Computed values

a free-standing (001) film of 6 cation layers cut from monoclinic (P21/c) HfO2, 2×1 cell, bare, doped with 2 Dy for Hf and 1 O vacancy per 53 Å² cell, dopants in the outermost cation layer / r2SCAN+rVV10 (remark: not checked against measurements) / mean effective coordination number of Dy 4.7 / mean bond length of Dy 2.212 Å / mean Bader charge of Dy 2.08 e / shortest distance from Dy to Dy 4.12 Å / shortest distance from Dy to O vacancy 2.26 Å / mean change in the bond vectors far from the dopants 0.02 Å